DFT results

Formula, System, Method, Remark, Result
gas-phase reaction MgCl(NHtBu) → MgCl + NHtBu, -, a collision-limit estimate on PBE0-D3(BJ), not checked against measurements, log₁₀ of the upper-bound high-pressure-limit rate coefficient in s⁻¹ at 200 °C -14.9; log₁₀ of the upper-bound high-pressure-limit rate coefficient in s⁻¹ at 300 °C -9.1; log₁₀ of the upper-bound high-pressure-limit rate coefficient in s⁻¹ at 400 °C -5.0
the asymmetric 48.9° grain boundary (1 -4 0)/(-10 -2 7) (Σ51) in CsCl-type IrAl, -, PBEsol+SOC + Landauer transport, the same calculation in r2SCAN missed its lab check on pure metals' clean boundaries; may not be converged, resistance-area product 8.75 fΩ m²; average reflection probability R for electrons incident from the (1 -4 0) grain 73.3 %; average reflection probability R for electrons incident from the (-10 -2 7) grain 73.0 %; G/A (Landauer) 0.08358 ×10¹⁵ S/m²
amorphous-phase In2O3, "H atom (of a hydroxyl; nearest O at 0.978 and 2.04 Å; its O has In at 2.16 Å (which has 5 O), In at 2.43 Å (6 O), In at 2.44 Å (6 O)) at interstitial H (charge -1; as a hydroxyl; nearest metals In at 2.7 Å, In at 2.7 Å, In at 2.8 Å, In at 3.0 Å and In at 3.1 Å)", r2SCAN meta-GGA, "such values missed their lab check, which had only other elements; a learned potential made the glass; it may ionize in a larger cell; metals trap two of the electrons, and in HSE06 such forms are almost never as stable as charge +1", C_Q(²H) 0.256 MHz; quadrupolar asymmetry parameter η_Q 0.05
one F atom replacing one O atom in amorphous In-Ga-Zn oxide (In:Ga:Zn atomic ratio 1:2:1), "charge -1, as a fluoride ion, with two electrons trapped near it, with F bonded to Zn at 2.11 Å, In at 2.23 Å, In at 2.31 Å", r2SCAN meta-GGA, a learned potential made the glass, "maximum harmonic wavenumber ν̃_max of the defect atoms, host held fixed 333 cm^-1; Bader partial charge on that fluorine -0.82 e"